Calculated properties

## ZrPd2Ag (I4/mmm)
LDA results
formation enthalpy: -0.61 eV/atom

## Pb₇Se₂Te₅ (No. 12)
vdW-DF3-opt1 results
remark: doubtful: it includes the strain energy of another functional's geometry
formation enthalpy: -0.44 eV/atom

## InGa2AlP4 (P3m1)
PBEsol+SOC results
remark: doubtful: it includes the strain energy of another functional's geometry
formation enthalpy: -0.37 eV/atom

## In₄BAs₃Sb₂ (No. 160)
LAK results
remark: doubtful: it includes the strain energy of another functional's geometry
formation enthalpy: -0.01 eV/atom

## Na2InScSeS3 (Pm)
PBEsol results
formation enthalpy: -1.29 eV/atom

## HfAu₃S₄ (No. 215)
PBEsol+SOC results
remark: doubtful: it includes the strain energy of another functional's geometry
formation enthalpy: -0.41 eV/atom

## HfZr₂Ti₃Nb₃Pd₃ (No. 35)
PBEsol results
formation enthalpy: -0.33 eV/atom

## CoPt₃ (No. 12)
PET-OMat-S (machine-learned potential) results
formation enthalpy: -0.05 eV/atom